First-principles data

Task: estimate the MACE-MPA-0 (machine-learned potential) result for FeRuCo3Ni3 (space group P-4m2) (-2% uniaxial strain along [100]).
Answer: atomic volume 11 A^3/atom

Task: estimate the PBEsol+D3 result for Cd3 Se1 Te2 (space group I-4m2).
Answer: elastic stiffness coefficient c33 57.79 GPa, elastic stiffness coefficient c44 19.54 GPa, Voigt-Reuss-Hill Poisson ratio ν_VRH 0.372, aggregate compressional wave velocity V_P 3.366 km/s, S-wave velocity of the polycrystalline material 1.517 km/s and Debye temperature derived from elastic moduli 162.5 K

Q: What does r²SCAN give for Ag1 Au1 Cu1 Sn1 (space group F-43m)?
A: The mean Fermi speed is 11.36 10⁵ m/s.

Task: estimate the PW91 result for WC-type NbN (space group P-6m2).
Answer: N(E) within ~0.2 eV of E_F 0.116 states/eV per atom and ΔE relative to the B1 phase -205.8 meV atom⁻¹

Task: estimate the GGA-PBEsol result for Si2 Ta1 Zr1 (space group Cmmm) (remark: doubtful: it includes the strain energy of another functional's geometry).
Answer: E_f -0.4 eV/atom

Q: What does GGA-PBEsol give for F1 Hf1 N1 (space group F-43m) (uniaxial strain ∥ [111]: -3.6%) (remark: without LO-TO splitting)?
A: The highest phonon wavenumber at q = 0 (without LO–TO splitting) is 562 cm-1.

Task: estimate the GFN1-xTB (tight binding) result for Al2 As1 P1 (space group Pm).
Answer: bulk modulus 69 GPa

Q: What does r²SCAN give for Al1 B1 N2 (space group R3m) ((0001)-plane biaxial strain: -2%)?
A: The electron effective mass is 0.43 m0.

Task: estimate the GGA-PBEsol result for As1 Ga2 P1 (space group P-4m2) ((100)-plane biaxial strain: +1%).
Answer: c-axis length 11.19 angstrom, ρ_calc 4.704 g/cm3, ⟨d_NN⟩ 2.403 angstrom, minimum first-shell coordination distance d_min of As 2.438 angstrom, distance from arsenic to the furthest atom in its first coordination sphere 2.449 angstrom and lattice strain Δd/d_0 of the (100) planes -0.517 %

Task: estimate the GW (G₀W₀@PBE) result for ScTaO4 (space group I-4m2) (+3% uniaxial strain along [100]).
Answer: calculated lowest direct bandgap 4.374 eV

Task: estimate the GGA-PBE result for a 2D slab of Cl2 Nb1 S1 Se1.
Answer: electron affinity χ 3.7 eV

Q: What does r²SCAN give for Ag1 Br2 Cu1 (space group R-3m) (remark: doubtful)?
A: The hole conductivity effective mass (directional harmonic mean) is 0.748 m0.

Q: What does GGA-PBE give for tetragonal Mn2Sb (space group P4/nmm) (-2.4% biaxial strain in the (001) plane, other dimensions held)?
A: The magnetic moment per atom is 0.0 μB per atom.
In experiments on unstrained Mn2Sb (Cu2Sb (C38) type, P4/nmm), the saturation moment per atom is 0.624 μB (extrapolated to 0 K, magnetization).

Q: What does HSE06@PBE give for norsethite BaMgC2O6 (space group R-3m) ((10-10)-plane biaxial strain: +2.25%, cell clamped out of plane)?
A: The calculated energy gap is 6.2 eV.

Q: What does MACE-MPA-0 (machine-learned potential) give for TiFe3N (space group Pm-3m)?
A: The bulk modulus is 207 GPa.

Q: What does GGA-PBEsol give for a 2D slab of Mo1 S4 W1 (uniaxial strain ε_yy = -2%, y in-plane and ⊥ shortest lattice vector) (remark: doubtful)?
A: The electron effective mass is 0.69 m0.

Task: estimate the vdW-DF-cx result for wurtzite BN ((11-20)-plane biaxial strain: -0.8%).
Answer: electron effective mass 0.41 m0

Q: What does PET-OMat-S (machine-learned potential) give for Ga3 In1 Sb4 (space group R3m)?
A: The elastic stiffness coefficient c44 is 21.24 GPa.

Task: estimate the PET-MAD-S 1.6 (machine-learned potential) result for Ge1 Si7 (space group P-4m2) ((001)-plane biaxial strain: -3%, cell clamped out of plane) (remark: without LO-TO splitting).
Answer: highest phonon wavenumber at q = 0 (without LO–TO splitting) 540 cm-1

Q: What does SevenNet-0 (machine-learned potential) give for In2SiO5 (space group Pnma) (remark: without LO-TO splitting)?
A: The highest phonon wavenumber at q = 0 (without LO–TO splitting) is 1034 cm-1.

Task: estimate the MACE-MPA-0 (machine-learned potential) result for Ca1 Cl1 F1 (space group P4/nmm) ((001)-plane biaxial strain: -0.75%).
Answer: strain energy E_s 0.519 meV atom⁻¹ and half-trace of the in-plane stress tensor (compression negative) -0.638 GPa

Q: What does optB88-vdW give for HfNbSi2C4 (space group P3m1) (+1.5% uniaxial strain along [0001])?
A: The calculated energy gap is 0.0 eV.

Task: estimate the GGA-PBE result for Cd1 Mg1 O4 Zn2 (space group Amm2) (uniaxial strain ∥ [010]: +1.5%) (remark: doubtful).
Answer: average high-frequency dielectric constant 5.027 and zero-frequency electronic refractive index (directional average) 2.242

Q: What does GGA-PBE give for H2 Mo1 O6 Sn1 (space group R-3)?
A: The E_f is -1.2 eV/atom.

Task: estimate the optB88-vdW result for cubic Laves phase TiCo2 (uniaxial strain ∥ [001]: -3%) (remark: doubtful: it includes the strain energy of another functional's geometry).
Answer: strain energy E_s 11.89 meV atom⁻¹

Q: What does GGA-PBEsol give for Al1 In3 P4 (space group I-42m)?
A: The atomic volume is 24 A^3/atom.

Q: What does r²SCAN give for Ag1 Ba1 La1 O6 Te1 (space group F-43m) (remark: doubtful)?
A: The electron effective mass is 0.44 m0.

Q: What does r²SCAN give for Ge1 O4 Sn1 (space group Cmmm) (uniaxial strain ∥ [010]: +1.2%)?
A: The lowest optical-branch frequency at the BZ center (negative for an imaginary mode) is 135.4 cm-1.

Task: estimate the rev-vdW-DF2 result for CdI2-type MnI2 (remark: not the ground state).
Answer: lowest optical-branch frequency at the BZ center (negative for an imaginary mode) 63.27 cm-1

Q: What does GGA-PBE give for TiNbO4 (space group Imm2)?
A: The calculated energy gap is 0.0 eV.

Task: estimate the LAK result for AsAl2BN4 (space group Pm).
Answer: hole conductivity effective mass (directional harmonic mean) 1.287 m0

Task: estimate the r²SCAN+rVV10 result for Bi3 Ge1 Sb1 Te7 (space group P3m1).
Answer: atomic volume 33 A^3/atom